Q: What does LAK on r2SCAN geometries give for an In atom (bonded to 6 O at 2.03 to 2.64 Å) in amorphous oxide with a metal composition of In:Ga:Zn = 10:1:1 (pristine, quenched model 3) (remark: such values missed their lab check, which had only other elements; a learned potential made the glass)?
A: The QCC C_Q for In-115 is -272 MHz.

Task: estimate the HSE06 on r2SCAN geometries result for the perfect dislocation with an angle of 60° between Burgers vector and line direction in indium monophosphide (F-43m) (Burgers vector 1/2⟨110⟩, line along ⟨110⟩, glide plane (111), core structure: glide set, with a 5/7 ring and a single period, dipole array with cores 20 Å apart) (remark: this method missed its lab check).
Answer: energy of the highest occupied state above the bulk valence band maximum, taken over both cores, for a bulk band gap of 1.36 eV 0.24 eV and LUMO energy above the bulk valence-band edge, both cores considered, with a bulk bandgap of 1.36 eV 1.20 eV

Task: estimate the r2SCAN-D4//PBE0-D3(BJ) result for the gas-phase reaction InCl(NMe2)2 → InCl(NMe2) + NMe2 (remark: not checked against measurements; a structure keeps a stray imaginary mode).
Answer: bond dissociation enthalpy, ΔH_298 183.3 kJ mol⁻¹

Task: estimate the HSE result for Ti_Li in ferroelectric lithium metaniobate (R3c) (remark: may be too deep; less sure for a partly filled d or f shell; a charge may not be stable; the host's gap is unsure; a less sure level; this method missed its lab check).
Answer: charge-state transition level (0/+1) referenced to the VBM 4.67 eV and charge-state transition level (0/+1) under the CBM 0.56 eV